Computed values

We ran r2SCAN on interstitial H (charge -1; with two electrons trapped on metals) in amorphous InGaO_x (In/Ga = 1/2) (remark: not checked against measurements; a learned potential made the glass; without the cell's charged background, about 0.2 eV higher per unit of positive charge; with the core hole its sign may differ; some sites may ionize in a larger cell; most sites include a lasting rearrangement of the glass; most sites are probably less stable than at charge +1) and found that its initial-state O 1s binding energy shift (averaged over non-hydroxyl O within 4 Å of the defect, relative to the same atoms in the defect-free structure, mean of 8 sites) is -0.08 eV, its initial-state chemical shift of the O 1s binding energy (average for O up to 4 Å from the defect, OH groups excluded, relative to their own defect-free values, lower end of the range over 8 sites) is -0.24 eV and its initial-state O 1s ⟨EB(with defect) − EB(without defect)⟩ over the same non-OH O atoms within 4 Å of the defect (maximum of 8 sites) is 0.05 eV.

We ran r2SCAN on an O atom (bonded to 3 In and 1 Ga; 3.47 Å from the defect) at interstitial H (charge +1; as a hydroxyl; nearest metals In at 2.5 Å, In at 2.7 Å, Ga at 2.7 Å, Ga at 2.9 Å and In at 3.1 Å) in amorphous-phase InGaZnO4 (remark: not checked against measurements; a learned potential made the glass; without the cell's charged background, about 0.2 eV higher per unit of positive charge; with the core hole its sign may differ) and found that its O 1s BE shift (initial state only) vs. mean O BE of the defect-free film is 0.01 eV and its O 1s binding energy shift in the initial-state approximation, relative to the same atom without the defect is 0.19 eV.

We ran r2SCAN on an O atom (bonded to 2 Ga and 1 Zn; 2.86 Å from the defect) at interstitial H (charge -1; as H on metal; nearest metals Ga at 1.6 Å, Ga at 2.4 Å, In at 2.4 Å, Zn at 2.5 Å and Zn at 3.2 Å) in amorphous multicomponent oxide with In, Ga and Zn cations in a mole ratio of 1:1:2 (remark: not checked against measurements; a learned potential made the glass; usually not the lowest form at this charge; without the cell's charged background, about 0.2 eV higher per unit of positive charge; with the core hole its sign may differ) and found that its O 1s BE shift (initial state only) vs. mean O BE of the defect-free film is -0.42 eV and its O 1s binding energy shift in the initial-state approximation, relative to the same atom without the defect is -0.12 eV.

When an O atom (bonded to 3 In and 1 Zn; 3.54 Å from the defect) at interstitial H (charge +1; as a hydroxyl; nearest metals Zn at 2.4 Å, Zn at 2.6 Å, In at 2.6 Å, In at 2.8 Å and In at 3.0 Å) in amorphous In-Zn oxide (In:Zn = 1:1) is calculated with r2SCAN (remark: not checked against measurements; a learned potential made the glass; without the cell's charged background, about 0.2 eV higher per unit of positive charge; with the core hole its sign may differ), the O 1s BE shift (initial state only) vs. mean O BE of the defect-free film is -0.36 eV and the O 1s binding energy shift in the initial-state approximation, relative to the same atom without the defect is 0.09 eV.

When an O atom (bonded to 1 In, 1 Ga and 1 Zn; 3.24 Å from the defect) at an O vacancy holding two H (charge +2; as one H on metal and a hydroxyl; the missing O was bonded to 2 Ga and 1 Zn; nearest metals Ga at 1.8 Å, Zn at 1.9 Å, Ga at 2.0 Å, Ga at 3.2 Å and Ga at 3.4 Å) in amorphous In-Ga-Zn oxide (In:Ga:Zn = 1:1:4) is calculated with r2SCAN (remark: not checked against measurements; a learned potential made the glass; without the cell's charged background, about 0.2 eV higher per unit of positive charge; with the core hole its sign may differ), the O 1s BE shift (initial state only) vs. mean O BE of the defect-free film is -0.28 eV and the O 1s binding energy shift in the initial-state approximation, relative to the same atom without the defect is 0.03 eV.

When an O atom (of a hydroxyl; neighbours Ga at 1.86 Å (which has 4 O), In at 2.13 Å (5 O); H at 0.973 Å; 0.97 Å from the defect) at interstitial H (charge +1; as a hydroxyl; nearest metals Ga at 2.3 Å, Zn at 2.7 Å, In at 2.7 Å, Ga at 2.9 Å and In at 2.9 Å) in amorphous multicomponent oxide with In, Ga and Zn cations in a mole ratio of 1:3:2 is calculated with r2SCAN (remark: not checked against measurements; a learned potential made the glass; without the cell's charged background, about 0.2 eV higher per unit of positive charge; with the core hole its sign may differ), the O 1s BE shift (initial state only) vs. mean O BE of the defect-free film is 1.15 eV and the O 1s binding energy shift in the initial-state approximation, relative to the same atom without the defect is 1.02 eV.

We ran r2SCAN on an O atom (bonded to 3 In and 1 Zn; 3.91 Å from the defect) at interstitial H (charge -1; as H on metal; nearest metals Zn at 1.8 Å, In at 1.8 Å, Ga at 2.3 Å, Zn at 2.6 Å and In at 3.5 Å) in amorphous multicomponent oxide with In, Ga and Zn cations in a mole ratio of 3:1:2 (remark: not checked against measurements; a learned potential made the glass; usually not the lowest form at this charge; without the cell's charged background, about 0.2 eV higher per unit of positive charge; with the core hole its sign may differ) and found that its O 1s BE shift (initial state only) vs. mean O BE of the defect-free film is 0.21 eV and its O 1s binding energy shift in the initial-state approximation, relative to the same atom without the defect is 0.01 eV.

When an O atom (bonded to 2 Ga and 1 Zn; 2.74 Å from the defect) at an O vacancy (charge 0; the missing O was bonded to 1 Ga and 2 Zn; nearest metals Ga at 1.6 Å, Zn at 1.6 Å, Zn at 1.7 Å, Zn at 3.2 Å and Ga at 3.3 Å) in amorphous GaZnO_x (Ga/Zn = 1/5) is calculated with r2SCAN (remark: not checked against measurements; a learned potential made the glass; with the core hole its sign may differ), the O 1s BE shift (initial state only) vs. mean O BE of the defect-free film is 0.23 eV and the O 1s binding energy shift in the initial-state approximation, relative to the same atom without the defect is 0.03 eV.

We ran r2SCAN on an O atom (neighbours Zn at 1.98 Å (which has 4 O), In at 2.08 Å (5 O), In at 2.12 Å (5 O)) in amorphous multicomponent oxide with In, Ga and Zn cations in a mole ratio of 5:1:3 (defect-free, quenched sample 4) (remark: not checked against measurements; a learned potential made the glass) and found that its O 1s BE shift (initial state only) vs. mean O BE of the defect-free film is -0.56 eV.

When an O atom (bonded to 4 In; 3.89 Å from the defect) at an O vacancy (charge +2; the missing O was bonded to 3 In; nearest metals In at 2.5 Å, In at 2.7 Å, In at 2.8 Å, In at 2.9 Å and In at 3.6 Å) in amorphous-phase In2O3 is calculated with r2SCAN (remark: not checked against measurements; a learned potential made the glass; without the cell's charged background, about 0.2 eV higher per unit of positive charge; with the core hole its sign may differ), the O 1s BE shift (initial state only) vs. mean O BE of the defect-free film is 0.69 eV and the O 1s binding energy shift in the initial-state approximation, relative to the same atom without the defect is 0.15 eV.

When an O atom (neighbours Ga at 1.89 Å (which has 4 O), Ga at 1.91 Å (4 O), Zn at 2.06 Å (5 O), Zn at 2.11 Å (4 O)) in amorphous multicomponent oxide with In, Ga and Zn cations in a mole ratio of 1:3:6 (defect-free, quenched sample 1) is calculated with r2SCAN (remark: not checked against measurements; a learned potential made the glass), the O 1s BE shift (initial state only) vs. mean O BE of the defect-free film is 0.48 eV.

We ran r2SCAN on an O atom (bonded to 2 In, 1 Ga and 1 Zn; 2.73 Å from the defect) at an O vacancy holding one H (charge +1; as H on metal; the missing O was bonded to 2 In and 2 Ga; nearest metals In at 2.0 Å, Ga at 2.3 Å, In at 2.3 Å, Ga at 2.4 Å and In at 2.9 Å) in amorphous In-Ga-Zn oxide (In:Ga:Zn = 3:2:1) (remark: not checked against measurements; a learned potential made the glass; without the cell's charged background, about 0.2 eV higher per unit of positive charge; with the core hole its sign may differ) and found that its O 1s BE shift (initial state only) vs. mean O BE of the defect-free film is 0.73 eV and its O 1s binding energy shift in the initial-state approximation, relative to the same atom without the defect is 0.33 eV.

We ran r2SCAN on an O atom (bonded to 1 In and 2 Ga; 3.79 Å from the defect) at an O vacancy holding one H (charge -1; as H on metal; the missing O was bonded to 1 In and 2 Ga; nearest metals Ga at 1.9 Å, Ga at 2.0 Å, In at 2.2 Å, In at 3.1 Å and Ga at 3.2 Å) in amorphous InGaO_x (In/Ga = 1/1) (remark: not checked against measurements; a learned potential made the glass; it may ionize in a larger cell; metals trap two of the electrons, and in HSE06 such forms are almost never as stable as charge +1; without the cell's charged background, about 0.2 eV higher per unit of positive charge; with the core hole its sign may differ) and found that its O 1s BE shift (initial state only) vs. mean O BE of the defect-free film is -0.59 eV and its O 1s binding energy shift in the initial-state approximation, relative to the same atom without the defect is 0.02 eV.

We ran r2SCAN on an O atom (bonded to 3 In; 3.23 Å from the defect) at an O vacancy (charge 0; the missing O was bonded to 4 In; nearest metals In at 1.7 Å, In at 1.9 Å, In at 2.4 Å, In at 2.7 Å and In at 3.6 Å) in amorphous multicomponent oxide with In, Ga and Zn cations in a mole ratio of 2:1:1 (remark: not checked against measurements; a learned potential made the glass; with the core hole its sign may differ) and found that its O 1s BE shift (initial state only) vs. mean O BE of the defect-free film is -0.34 eV and its O 1s binding energy shift in the initial-state approximation, relative to the same atom without the defect is 0.02 eV.

We ran r2SCAN on an O atom (bonded to 3 In; to 4 In without the defect; 3.56 Å from the defect) at an O vacancy (charge 0; the missing O was bonded to 4 In; nearest metals In at 2.2 Å, In at 2.2 Å, In at 2.4 Å, In at 2.4 Å and In at 3.1 Å) in amorphous multicomponent oxide with In, Ga and Zn cations in a mole ratio of 4:2:3 (remark: not checked against measurements; a learned potential made the glass; with the core hole its sign may differ) and found that its O 1s BE shift (initial state only) vs. mean O BE of the defect-free film is -0.36 eV and its O 1s binding energy shift in the initial-state approximation, relative to the same atom without the defect is -0.29 eV.

We ran r2SCAN on an O atom (bonded to 2 In and 1 Ga; 2.55 Å from the defect) at interstitial H (charge -1; as H on metal; nearest metals In at 1.9 Å, Zn at 2.0 Å, In at 2.0 Å, Ga at 3.2 Å and In at 3.5 Å) in amorphous multicomponent oxide with In, Ga and Zn cations in a mole ratio of 4:1:1 (remark: not checked against measurements; a learned potential made the glass; usually not the lowest form at this charge; without the cell's charged background, about 0.2 eV higher per unit of positive charge; with the core hole its sign may differ) and found that its O 1s BE shift (initial state only) vs. mean O BE of the defect-free film is -0.15 eV and its O 1s binding energy shift in the initial-state approximation, relative to the same atom without the defect is -0.20 eV.